| Compound | Space group | System | Functional | Energy relative to the unstrained cell [meV/atom] | Mean in-plane stress, positive in tension [GPa] |
|---|---|---|---|---|---|
| NaSrP | P-62m, hexagonal | +1% (0001) biaxial strain, out-of-plane dimension fixed | GGA-PBE | 1.161 | 0.869 |
| BaMg2P2 | P-3m1, trigonal | ε_biax = +1.5% in the (0001) plane | PET-OMat-S+D3(BJ) (machine-learned potential) | 3.910 | 1.654 |